{"formula": "CH3C(C)CHC(C)CH3* → CH3C(C)CHC(C)CH2* + H* on Ru(0001) already carrying 3.9 × 10¹⁴ O adatoms/cm²", "case": "slab area 1.02 × 10⁻¹⁴ cm² per cell", "xc": "harmonic transition-state theory on RPBE//rev-vdW-DF2", "remark": "the layer rearranges into a higher form than its reference, and a lower one may exist", "log10 of the forward rate constant in s⁻¹ at 200 °C": 0.5, "log10 of the forward rate constant in s⁻¹ at 300 °C": 2.6, "log10 of the forward rate constant in s⁻¹ at 400 °C": 4.1, "log10 of the reverse reaction rate per site in s⁻¹ at unit coverages and 300 °C": 8.9}
{"formula": "H-transfer step from adsorbed CH3CH2CH2CH3 to the Mo(110) surface, CH3CH2CH2CH3* → CH3CH2CH2CH2* + H*", "xc": "harmonic transition-state theory on RPBE//rev-vdW-DF2", "remark": "the reactant is unbound in this method, so this means little", "log10 of the forward rate constant in s⁻¹ at 200 °C": 4.1, "log10 of the forward rate constant in s⁻¹ at 300 °C": 5.5, "log10 of the forward rate constant in s⁻¹ at 400 °C": 6.5}
{"formula": "Ti(HBr)(NH2)Br3* formation from Ti(NH3)Br4* on N/Ti-terminated TiN(100)", "xc": "harmonic transition-state theory on optB88-vdW//rev-vdW-DF2", "remark": "the same calculation in rev-vdW-DF2 missed its lab check on barriers; further bonds break past the saddle", "log10 of the forward rate constant in s⁻¹ at 200 °C": -2.1, "log10 of the forward rate constant in s⁻¹ at 300 °C": 0.3, "log10 of the forward rate constant in s⁻¹ at 400 °C": 2.0}
{"formula": "conversion of MoO(NH2)Cl2* and H* to MoO(NH2)Cl* and HCl* on the mixed Mo–N termination of β-Mo2N(001)", "xc": "harmonic transition-state theory on optB88-vdW//rev-vdW-DF2", "remark": "the same calculation in rev-vdW-DF2 missed its lab check on barriers; the program warned about an electronic state; only an estimate, as no saddle converged", "log10(k_f/s⁻¹) at 200 °C, per site at unit coverages": -13.4, "log10(k_f/s⁻¹) at 300 °C, per site at unit coverages": -8.5, "log10(k_f/s⁻¹) at 400 °C, per site at unit coverages": -5.0, "log10 of the reverse reaction rate per site in s⁻¹ at unit coverages and 300 °C": 9.6}
{"formula": "dissociation of SiH2Br* into SiHBr* and H* on the Si-terminated TiSi(210) surface (lattice parameters b < c < a)", "xc": "harmonic transition-state theory on optB88-vdW//rev-vdW-DF2", "remark": "the same calculation in rev-vdW-DF2 missed its lab check on barriers", "log10 of the forward rate constant in s⁻¹ at 200 °C": 9.2, "log10 of the forward rate constant in s⁻¹ at 300 °C": 9.9, "log10 of the forward rate constant in s⁻¹ at 400 °C": 10.4, "log10 of the reverse reaction rate per site in s⁻¹ at unit coverages and 300 °C": 11.0}
{"formula": "dissociation of TaNCl2* into TaNCl* and Cl* on N-terminated ε-TaN(10-11)", "xc": "harmonic transition-state theory on optB88-vdW//rev-vdW-DF2", "remark": "the same calculation in rev-vdW-DF2 missed its lab check on barriers; no saddle, as the path falls straight to the products", "log10 of the forward rate constant in s⁻¹ at 200 °C": 8.5, "log10 of the forward rate constant in s⁻¹ at 300 °C": 9.2, "log10 of the forward rate constant in s⁻¹ at 400 °C": 9.7, "log10 of the reverse reaction rate per site in s⁻¹ at unit coverages and 300 °C": 8.3}
{"formula": "the reaction Rh(CH2CHCH2)(CO)2* + H* → Rh(CO)2* + CH3CHCH2* on Rh(211)", "xc": "harmonic transition-state theory on r²SCAN+rVV10//rev-vdW-DF2", "remark": "the same calculation in rev-vdW-DF2 missed its lab check on barriers; the saddle is only one stage's, and another may be higher; DFT didn't follow the whole path; the slab's lower magnetic state isn't used", "log10(k_f/s⁻¹) at 200 °C, per site at unit coverages": 1.7, "log10(k_f/s⁻¹) at 300 °C, per site at unit coverages": 3.7, "log10(k_f/s⁻¹) at 400 °C, per site at unit coverages": 5.1, "log10 of the reverse reaction rate per site in s⁻¹ at unit coverages and 300 °C": 5.5}
{"formula": "H-transfer step from adsorbed BH2Cl to the W(110) surface, BH2Cl* → BHCl* + H*", "xc": "harmonic transition-state theory on rev-vdW-DF2", "remark": "this method missed its lab check on barriers", "log10 of the forward rate constant in s⁻¹ at 200 °C": 9.6, "log10 of the forward rate constant in s⁻¹ at 300 °C": 10.3, "log10 of the forward rate constant in s⁻¹ at 400 °C": 10.9, "log10 of the reverse reaction rate per site in s⁻¹ at unit coverages and 300 °C": 8.3, "log₁₀ of the surface reaction probability per collision from the gas phase at 300 °C": 0.0}
{"formula": "H-transfer step from adsorbed CH3NHCH to the Ir(111) surface, CH3NHCH* → CH3NHC* + H*", "xc": "harmonic transition-state theory on optB88-vdW//rev-vdW-DF2", "remark": "the same calculation in rev-vdW-DF2 missed its lab check on barriers", "log10 of the forward rate constant in s⁻¹ at 200 °C": 5.4, "log10 of the forward rate constant in s⁻¹ at 300 °C": 6.8, "log10 of the forward rate constant in s⁻¹ at 400 °C": 7.9, "log10 of the reverse reaction rate per site in s⁻¹ at unit coverages and 300 °C": 1.7}
{"formula": "dissociation of adsorbed SiBr3N(CH3)2 into SiBr2N(CH3)2* and Br* on Si-terminated t-WSi2(112) (tetragonal)", "xc": "harmonic transition-state theory on optB88-vdW//rev-vdW-DF2", "remark": "the same calculation in rev-vdW-DF2 missed its lab check on barriers", "log10 of the forward rate constant in s⁻¹ at 200 °C": 6.8, "log10 of the forward rate constant in s⁻¹ at 300 °C": 7.9, "log10 of the forward rate constant in s⁻¹ at 400 °C": 8.7, "log10 of the reverse reaction rate per site in s⁻¹ at unit coverages and 300 °C": -5.7, "log₁₀ of the surface reaction probability per collision from the gas phase at 300 °C": -1.8}
{"formula": "the reaction SiI4* → SiI3* + I* on Si-terminated tetragonal MoSi2(112) precovered with 7.3 Si per nm²", "case": "1.24 nm² cell", "xc": "harmonic transition-state theory on rev-vdW-DF2", "remark": "this method missed its lab check on clean surfaces' barriers; the search may have missed a lower arrangement of the layer", "log10 of the forward rate constant in s⁻¹ at 200 °C": 9.7, "log10 of the forward rate constant in s⁻¹ at 300 °C": 10.3, "log10 of the forward rate constant in s⁻¹ at 400 °C": 10.7, "log₁₀ of the surface reaction probability per collision from the gas phase at 300 °C": -0.1}
{"formula": "the reaction SiHCl3* → SiCl3* + H* on Ni(111)", "xc": "harmonic transition-state theory on RPBE//rev-vdW-DF2", "remark": "the path may rise further; it probably has a faster way to split; only an estimate, as no saddle converged; further bonds break past the saddle; the reactant is unbound in this method, so this means little", "log10 of the forward rate constant in s⁻¹ at 200 °C": 13.0, "log10 of the forward rate constant in s⁻¹ at 300 °C": 13.1, "log10 of the forward rate constant in s⁻¹ at 400 °C": 13.1}